Calculated properties

r²SCAN gives OsLaGe₃ (space group I4mm, No. 107) a lattice constant a of 4.452 Å and a lattice constant c of 10.181 Å.
r²SCAN+rVV10 gives Al(111) + 14.5 H/nm² (adsorbed on the bare surface) (surface area of 0.83 nm² per cell) (remark: a rebuilt layer, which a real surface needn't reach) a number of broken back bonds in the cell of 15.
PBEsol on rescaled r²SCAN geometries (VASP) predicts that substitutional In on the Si site at the (3,1) single Shockley stacking fault on the (0001) plane in silicon carbide (space group P6₃mc, No. 186) (4H stacking, Zhdanov indices ordered towards the Si face, total charge -1 e) (remark: not checked against measurements; uncertain by about 0.005 eV from the potential step across the fault) has a segregation energy (on the site nearest the fault plane, negative if bound, from the bulk's hexagonal site, from the side of the polar fault on which the guest's energy is lower) of 0.023 eV and a segregation energy (on the lowest site near the fault, negative if bound, from the bulk's hexagonal site, from the side of the polar fault on which the guest's energy is lower) of -0.067 eV.
PBE0-D3(BJ)/SMD//B3LYP-D4 predicts that the aqueous cleavage of the Si-N bond of Si(NHSiH3)2(OH)-NHSiH3 (a cluster model of silicon nitride) by HF with H3PO4 (3 further explicit waters, etchant at 1 mol/L, its parts already together, associative path) (remark: this method missed its lab check; another path, with a much lower barrier, may be taken instead; ωB97M-V's Si-N barriers are far below those from measured etch rates) has a Gibbs energy barrier at 25 °C (largest rise from the reactants or any minimum reached first, even off the path) of 83.1 kJ/mol and a log10 of the Eyring rate per bond in s⁻¹ (25 °C, 1 mol/L of preassociated etchant) of -1.8.